Calculated properties

## SiO<sub>2</sub> on 4H-SiC(0001) and (000-1), interstitial C (charge +2; 4.2 Å into the 4H-SiC from the interface at the Si face (0001) of 4H-SiC; nearest its centre are C at 0.0 Å, C at 1.2 Å and Si at 1.9 Å) in a stack
PBEsol on HSE06 geometries results
remark: atoms' shifts narrowly missed their lab check; one small model of the interface
initial-state C 1s binding-energy shift caused by the defect (one atom 3.2 Å from the defect's centre, the higher in value of 2 sorts there): 1.15 eV
initial-state Si 2p binding-energy shift caused by the defect (mean over 2 atoms 3.2 Å from the defect's centre): 0.74 eV
initial-state Si 2p binding-energy shift caused by the defect (one atom 3.4 Å from the defect's centre): 0.74 eV